DFT results

Compound & System & Functional & Remark & Result \\
\hline
the aqueous oxidation of the Si-Ge bond of Si(GeH3)(OH)F-GeH3 (a cluster model of SiGe) by H2O2 & 3 further explicit waters, etchant at 1 mol/L, multistep oxidation & r2SCAN-D4/SMD//B3LYP-D4 & this method missed its lab check; ωB97M-V's barriers for Ge and SiGe are far above those from measured etch rates & Gibbs energy of activation at 25 °C taken as the largest increase from the reactants or any preceding minimum 37.7 kJ mol⁻¹; log10 of the Eyring rate constant per bond (s⁻¹) at 25 °C and 1 M etchant 6.2 \\
Si–H bond of the SiGe model cluster SiH$_2$(GeH$_3$)–H oxidized by aqueous H$_2$O$_2$ in the presence of HF & multi-step oxidation pathway, 3 extra explicit waters, 1 mol L⁻¹ pre-associated etchant & r2SCAN-D4/SMD//B3LYP-D4 & this method missed its lab check & Gibbs energy of activation at 25 °C taken as the largest increase from the reactants or any preceding minimum 100.1 kJ mol⁻¹; per-bond log10 TST rate (rate in s⁻¹) for 1 M preassociated etchant at T = 25 °C -4.7 \\
aqueous reaction Si(OH)$_3$-OH + HF$_2$⁻ (Si–O bond scission) & associative attack at 1 molar etchant, with 2 more water molecules included explicitly & ωB97M-V/SMD//B3LYP-D4 & this method missed its lab check & Gibbs energy of activation at 25 °C taken as the largest increase from the reactants or any preceding minimum 41.7 kJ mol⁻¹; log10 of the Eyring rate constant per bond (s⁻¹) at 25 °C and 1 M etchant 5.5; log_10 of the per-bond second-order Eyring rate constant (M⁻¹ s⁻¹) at 25 °C in the dilute limit 5.5 \\
aqueous H$_3$O⁺ attack on the Si-O bond of the Si(CH$_2$Cl)(CH$_3$)$_2$-OSiH$_3$ cluster (silylated oxide or low-k film model) by acid hydrolysis & direct mechanism with no adduct intermediate, 3 additional explicit waters, etchant concentration 1 mol/L & ωB97M-V/SMD//B3LYP-D4 & this method missed its lab check; probably too high, as the hydronium must stay beside the bond & Gibbs energy of activation at 25 °C taken as the largest increase from the reactants or any preceding minimum 96.9 kJ mol⁻¹; log10 of the Eyring rate constant per bond (s⁻¹) at 25 °C and 1 M etchant -4.2; log_10 of the per-bond second-order Eyring rate constant (M⁻¹ s⁻¹) at 25 °C in the dilute limit -4.2 \\